First-principles data

- Co$_{2}$Os (C2/c): PBE density of electronic states g(E) within roughly 0.4 eV on either side of the Fermi level 1.218 states/eV per atom
- TiTaGe$_{2}$Si$_{2}$ (F222): PET-OMat-S (machine-learned potential) ΔH$_{f}$ -0.40 eV atom⁻¹
- CdCu2 (I4/mmm), (110) surface, 10.9 Å film: PBE theoretical bandgap energy 0.00 eV
- In$_{2}$CO (P-6m2), (11-20) surface, 7.7 Å thick film: PBEsol mean NN distance 2.163 Å, height difference between the highest and lowest nuclei in the film 6.379 Å, minimum distance between any two atoms 2.127 Å
- Y$_{4}$InN$_{5}$ (Immm), (010) surface, 9.7 Å thick film: optB88-vdW electron affinity (EA) 2.92 eV
- GeSnO4 (Cmmm), (010) surface, 13.1 Å film: rigid-ion Morse (force field) E$_{surf}$ 1.89 J/m2
- CdSiCTe (R3m): r2SCAN a-axis length 3.930 Å, c-axis length 20.19 Å
- NiSi (Pmmn), (100) surface, 17.7 Å film: optB88-vdW (remark: doubtful: it includes the strain energy of another functional's geometry) E$_{surf}$ 1.57 J/m2
- GaAl3P3As (R3m), (11-20) surface, 5.8 Å film: HSE06 (remark: doubtful: the step to a band edge, which was taken from another method's bands, may not hold here) theoretical E$_{g}$^dir 1.042 eV
- ZnSiO3 (C2/m), (100) surface, 5.9 Å film: PBEsol+D3(BJ) theoretical E$_{g}$^dir 2.705 eV
- Mg2ZnO3 (Immm), (001) surface, 4.5 Å film: PBEsol (remark: doubtful: it includes the strain energy of another functional's geometry) E$_{surf}$ 2.33 J/m2
- HfMoCo$_{2}$Si$_{2}$ (Pmn2$_{1}$): PBE density ρ 9.224 g/cc, mean NN distance 2.398 Å, a-axis length 3.645 Å, cell parameter along the b axis 6.253 Å, c-axis length 7.084 Å, avg. distance from Hf to its 11 NNs 2.762 Å
- Cd$_{2}$HgZn$_{2}$S$_{5}$ (R3m), substitutional Cu on the Zn site (site 2 of 2), on 1 of 8 sublattice sites: r2SCAN substitution energy 1.92 eV
- silver nitrite (Imm2), 2D sheet, 1L nanosheet: r²SCAN+D3(BJ) mean NN distance 1.469 Å, thickness excluding van der Waals radii 2.136 Å, a-axis length 3.089 Å, cell parameter along the b axis 4.870 Å
- B1 magnesium sulfide, (001) surface, 7.8 Å thick film: MS2 electron affinity (EA) 2.44 eV
- Cs$_{4}$Li$_{2}$InGaCl$_{12}$ (I4/mmm): PBEsol volume per atom 27.0 Å3/atom
- CdI2-type platinum diselenide, neutral Se-site vacancy, 27-atom simulation cell: PBEsol density of electronic states g(E) within roughly 0.4 eV on either side of the Fermi level 0.335 states/eV per atom
- Sb$_{2}$TeSe (P3m1), substitutional Cl on the Te site (site 2 of 3), on 1 of 9 sublattice sites: MACE-MPA-0+D3(BJ) (machine-learned potential) substitution energy -0.73 eV
- YScN$_{2}$ (P4/mmm): WC (remark: doubtful: it includes the strain energy of another functional's geometry) ΔH$_{f}$ -2.13 eV atom⁻¹
- V$_{4}$Co$_{2}$Ni$_{2}$Si$_{3}$Ge (Fmm2): r2SCAN theoretical bandgap energy 0.00 eV
- CdPtF$_{6}$ (R-3), substitutional Bi on the Pt site, on 1 of 4 sublattice sites: MACE-MPA-0 (machine-learned potential) substitution energy -3.65 eV
- NiCu3 (R-3m), (11-20) surface, 3.7 Å film: PBE work function φ 4.29 eV
- Co2Cu (P-3m1), Fe substituting for Co (site 1 of 4), 12.5% Fe: PBEsol density of electronic states g(E) within roughly 0.4 eV on either side of the Fermi level 0.890 states/eV per atom, spin polarization around the Fermi energy -49.86 %, net spin magnetic moment per cell 13.21 μB, largest local magnetic moment (spin contribution) 2.242 μB
- Al$_{2}$SeS (P3m1), 2D sheet, 2-layer-thick film: PBE+D3(BJ) theoretical E$_{g}$^dir 2.548 eV
- SiGe (Iba2), (100) surface, H-passivated thin film, t = 6.8 Å: r2SCAN electron affinity (EA) 3.58 eV
- nickel disilicide (Fm-3m), neutral Si-on-Ni antisite, 24-atom simulation cell: LDA density of electronic states g(E) within roughly 0.4 eV on either side of the Fermi level 0.289 states/eV per atom
- zinc-blende GaSb (F-43m), Ge substituting for Ga, 12.5% Ge: PBEsol theoretical energy gap between occupied and unoccupied states 0.000 eV
- Ti$_{2}$Sn$_{3}$S$_{5}$Se$_{5}$ (P3m1): PBE+D3(BJ) ΔH$_{f}$ -0.73 eV atom⁻¹
- BiSbSe2Te, neutral Bi-on-Sb antisite in a sheet, 20-atom cell: LDA electron affinity (EA) 4.90 eV
- PtCoOSe (R3m), (11-20) surface, 7.7 Å film: PBE (remark: doubtful: it includes the strain energy of another functional's geometry) E$_{surf}$ 0.45 J/m2
- FeB-type TiSi (Pnma), (001) surface, 7.4 Å film: PBE (remark: doubtful: it includes the strain energy of another functional's geometry) E$_{surf}$ 2.40 J/m2
- Hf2Nb3 (Fmmm), (010) surface, 9.8 Å film: PBE work function φ 4.27 eV